Calculated properties

compound, symmetry, functional, V/N [Å^3/atom]
Pb₂AlTaO₆, Fm-3m, MACE-MPA-0 (machine-learned potential), 13
Hf₂Ge, I4/mcm, HISS, 19
BeHgS₂, P-4m2, r2SCAN, 20
NbIr₃Si₄, R3, MACE-MPA-0 (machine-learned potential), 14